[transition-state theory on ωB97M-V//r2SCAN+rVV10] amorphous SiO2 with 4.1 OH/nm², reaction O-H* + RuCp2 → O-Ru(C5H5)* + CpH (RuCp2 = bis(cyclopentadienyl)ruthenium) at a full inhibitor layer of bis(dimethylamino)dimethylsilane (bound by SiMe2(NMe2)2 + H* → SiC4H12N* + C2H7N; 2.1 per nm²), 10 Pa gas pressure, 1.45 nm² cell (remark: not checked against measurements; one patch of a glass that a learned potential made; the separated products may be too high; the slab has a lower form; with estimated vibrations): Arrhenius-form activation energy for release of the gaseous product from the surface at 250 °C = 1.04 eV, log10[k_des(product) (s⁻¹)] at 250 °C = 8.0
[transition-state theory on optB88-vdW//r2SCAN+rVV10] β-Si3N4(0001) with 6.0 × 10¹⁴ cm⁻² OH and 6.0 × 10¹⁴ cm⁻² NH, reaction OH* + EtOH → OEt* + H2O (EtOH = ethanol), 10 Pa gas pressure, 1.50 nm² cell (remark: not checked against measurements; the slab has a lower form): Arrhenius-form activation energy for release of the gaseous product from the surface at 250 °C = 0.40 eV, log10[k_des(product) (s⁻¹)] at 250 °C = 12.7
[transition-state theory on r2SCAN+rVV10] bare Cu(111), reaction C11H19O2* + H2O → Hthd + OH* at a full inhibitor layer of 2,2,6,6-tetramethyl-3,5-heptanedione (enol) (bound by Hthd → C11H19O2* + ½ H2; 1.3 per nm²), 1.48 nm² cell, gas at 10 Pa (remark: this method missed its lab check on layers' densities and losses): Arrhenius-form activation energy for release of the gaseous product from the surface at 250 °C = 0.93 eV, log10(A_des / s⁻¹) for the gaseous product at 250 °C = 18.0, log10[k_des(product) (s⁻¹)] at 250 °C = 9.1, decadic logarithm of the reaction probability per incident molecule at 250 °C = -5.5
[transition-state theory on ωB97M-V//r2SCAN+rVV10] amorphous Al2O3 with 7.2 OH/nm², reaction C3H9OSi* + H2O → C3H10OSi + OH* at a full inhibitor layer of (dimethylamino)trimethylsilane (bound by SiMe3(NMe2) + H* → SiC3H9* + C2H7N; 2.7 per nm²), 10 Pa gas pressure, 1.11 nm² cell (remark: r2SCAN+rVV10 missed its lab check on layers' densities and losses; one patch of a glass that a learned potential made; other bonds change too; the slab has a lower form): Arrhenius-form activation energy for release of the gaseous product from the surface at 250 °C = 0.74 eV, log10[k_des(product) (s⁻¹)] at 250 °C = 11.1